Simulation summary

LAK on r²SCAN geometries run on amorphous In-Ga-Zn-O (In:Ga:Zn = 2:1:2), O atom (of a hydroxyl; neighbours In at 2.07 Å (which has 6 O), In at 2.17 Å (5 O); H at 0.979 Å; 0.98 Å from the defect) at interstitial H (charge +1; as a hydroxyl; nearest metals In at 2.5 Å, In at 2.5 Å, In at 2.7 Å, Zn at 3.0 Å and In at 3.3 Å) (remark: such values missed their lab check; a learned potential made the glass) finished: electric quadrupole coupling constant C_Q of the O-17 nucleus = -5.70 MHz, electric field gradient asymmetry parameter = 0.52
HSE06 on r²SCAN geometries run on amorphous indium zinc oxide with an atomic In:Zn ratio of 1:5, O atom (bonded to 1 In and 3 Zn at 1.96 to 2.25 Å), quenched structure 3, no defects (remark: such values missed their lab check; a learned potential made the glass) finished: electric quadrupole coupling constant C_Q of the O-17 nucleus = 2.26 MHz
r2SCAN run on amorphous In-Ga-Zn oxide (In:Ga:Zn = 2:1:3), O atom (bonded to 2 Ga and 1 Zn; 3.54 Å from the defect) at an O vacancy holding one H (charge +1; as H on metal; the missing O was bonded to 2 In and 2 Zn; nearest metals Zn at 2.0 Å, In at 2.1 Å, In at 2.4 Å, Zn at 2.5 Å and Zn at 3.5 Å) (remark: such values missed their lab check; a learned potential made the glass) finished: electric quadrupole coupling constant C_Q of the O-17 nucleus = -4.20 MHz, electric field gradient asymmetry parameter = 0.54
LAK on r²SCAN geometries run on non-crystalline InGaZnO₄ formed by cooling at 3 kelvin per picosecond, O atom (bonded to 1 In and 3 Zn; 3.18 Å from the defect) at interstitial H (charge +1; as a hydroxyl; nearest metals Zn at 2.3 Å, Zn at 2.4 Å, Zn at 2.5 Å, Ga at 2.6 Å and In at 2.9 Å) (remark: such values missed their lab check; a learned potential made the glass; includes a lasting rearrangement of the glass) finished: electric quadrupole coupling constant C_Q of the O-17 nucleus = -2.72 MHz
HSE06 on r²SCAN geometries run on amorphous indium gallium oxide with an atomic In:Ga ratio of 1:5, O atom (bonded to 3 Ga; 2.76 Å from the defect) at an O vacancy holding one H (charge -1; as H on metal; the missing O was bonded to 3 Ga; nearest metals Ga at 1.8 Å, Ga at 1.8 Å, Ga at 2.6 Å, Ga at 3.4 Å and Ga at 3.5 Å) (remark: such values missed their lab check; a learned potential made the glass; metals trap two of the electrons, and in HSE06 such forms are almost never as stable as charge +1; includes a lasting rearrangement of the glass) finished: electric quadrupole coupling constant C_Q of the O-17 nucleus = 5.80 MHz
HSE06 on r²SCAN geometries run on amorphous indium zinc oxide with an atomic In:Zn ratio of 5:1, O atom (bonded to 5 In; to 4 In without the defect; 3.98 Å from the defect) at an O vacancy (charge 0; the missing O was bonded to 2 In and 1 Zn; nearest metals Zn at 1.7 Å, In at 2.1 Å, In at 2.5 Å, Zn at 2.7 Å and In at 3.0 Å) (remark: such values missed their lab check; a learned potential made the glass; it may ionize in a larger cell) finished: electric quadrupole coupling constant C_Q of the O-17 nucleus = -3.13 MHz
HSE06 on r²SCAN geometries run on amorphous In-Ga-Zn oxide (In:Ga:Zn = 1:4:1), O atom (bonded to 2 Ga and 1 Zn; 2.85 Å from the defect) at interstitial H (charge +1; as a hydroxyl; nearest metals Ga at 2.4 Å, Ga at 2.4 Å, Ga at 2.8 Å, Zn at 2.9 Å and Ga at 3.0 Å) (remark: such values missed their lab check; a learned potential made the glass) finished: electric quadrupole coupling constant C_Q of the O-17 nucleus = 5.07 MHz
LAK on r²SCAN geometries run on amorphous Ga-Zn oxide (Ga:Zn = 1:2), O atom (bonded to 1 Ga and 2 Zn; to 2 Ga and 2 Zn without the defect; 3.22 Å from the defect) at an O vacancy holding one H (charge -1; as H on metal; the missing O was bonded to 1 Ga and 2 Zn; nearest metals Zn at 1.3 Å, Zn at 2.0 Å, Ga at 2.7 Å, Ga at 3.2 Å and Ga at 3.4 Å) (remark: such values missed their lab check; a learned potential made the glass; metals trap two of the electrons, and in HSE06 such forms are almost never as stable as charge +1; the sign means little, as η is near 1) finished: electric quadrupole coupling constant C_Q of the O-17 nucleus = -2.87 MHz
HSE06 on r²SCAN geometries run on amorphous In₂O₃, O atom (bonded to 4 In; 2.68 Å from the defect) at an O vacancy (charge +2; the missing O was bonded to 4 In; nearest metals In at 2.3 Å, In at 2.5 Å, In at 2.5 Å, In at 2.7 Å and In at 3.7 Å) (remark: such values missed their lab check; a learned potential made the glass) finished: electric quadrupole coupling constant C_Q of the O-17 nucleus = 3.03 MHz
r2SCAN run on amorphous In-Ga-Zn-O (In:Ga:Zn = 3:2:1), O atom (bonded to 3 In and 1 Zn at 2.01 to 2.29 Å), quenched structure 6, no defects (remark: such values missed their lab check; a learned potential made the glass) finished: electric quadrupole coupling constant C_Q of the O-17 nucleus = 1.42 MHz, electric field gradient asymmetry parameter = 0.83
HSE06 on r²SCAN geometries run on amorphous gallium zinc oxide with an atomic Ga:Zn ratio of 2:1, O atom (bonded to 2 Ga and 1 Zn; 2.87 Å from the defect) at interstitial H (charge -1; as H on metal; nearest metals Ga at 1.5 Å, Ga at 3.3 Å, Zn at 3.3 Å, Ga at 3.3 Å and Ga at 3.4 Å) (remark: such values missed their lab check; a learned potential made the glass; usually not the lowest form at this charge; includes a lasting rearrangement of the glass) finished: electric quadrupole coupling constant C_Q of the O-17 nucleus = 5.50 MHz
HSE06 on r²SCAN geometries run on amorphous In-Ga-Zn-O (In:Ga:Zn = 1:2:1), O atom (bonded to 2 Ga and 1 Zn; 2.52 Å from the defect) at interstitial H (charge -1; as a hydroxyl; nearest metals Zn at 2.3 Å, Zn at 2.4 Å, Zn at 2.6 Å, Ga at 2.8 Å and Ga at 3.5 Å) (remark: such values missed their lab check; a learned potential made the glass; metals trap two of the electrons, and in HSE06 such forms are almost never as stable as charge +1; includes a lasting rearrangement of the glass) finished: electric quadrupole coupling constant C_Q of the O-17 nucleus = 4.38 MHz
HSE06 on r²SCAN geometries run on amorphous In-Ga-Zn-O (In:Ga:Zn = 3:1:1), O atom (bonded to 3 In and 1 Zn; 2.95 Å from the defect) at an O vacancy (charge +2; the missing O was bonded to 2 In and 1 Ga; nearest metals Ga at 1.7 Å, In at 2.1 Å, In at 2.3 Å, In at 3.2 Å and Ga at 3.3 Å) (remark: such values missed their lab check; a learned potential made the glass) finished: electric quadrupole coupling constant C_Q of the O-17 nucleus = 1.14 MHz
LAK on r²SCAN geometries run on amorphous gallium zinc oxide with an atomic Ga:Zn ratio of 1:1, O atom (bonded to 3 Ga and 1 Zn; 2.46 Å from the defect) at an O vacancy holding one H (charge -1; as H on metal; the missing O was bonded to 1 Ga and 3 Zn; nearest metals Zn at 1.7 Å, Zn at 1.9 Å, Ga at 2.2 Å, Zn at 2.6 Å and Ga at 3.2 Å) (remark: such values missed their lab check; a learned potential made the glass; metals trap two of the electrons) finished: electric quadrupole coupling constant C_Q of the O-17 nucleus = 2.66 MHz
HSE06 on r²SCAN geometries run on amorphous Ga-Zn oxide (Ga:Zn = 5:1), O atom (bonded to 3 Ga at 1.84 to 1.99 Å), defect-free, quenched sample 7 (remark: such values missed their lab check; a learned potential made the glass) finished: electric quadrupole coupling constant C_Q of the O-17 nucleus = 5.40 MHz
LAK on r²SCAN geometries run on amorphous In-Ga-Zn-O (In:Ga:Zn = 3:1:2), O atom (bonded to 1 In, 1 Ga and 1 Zn; 2.95 Å from the defect) at an O vacancy (charge 0; the missing O was bonded to 3 In and 1 Ga; nearest metals In at 1.5 Å, Ga at 1.8 Å, In at 2.3 Å, In at 2.4 Å and Zn at 3.0 Å) (remark: such values missed their lab check; a learned potential made the glass; it may ionize in a larger cell) finished: electric quadrupole coupling constant C_Q of the O-17 nucleus = 5.56 MHz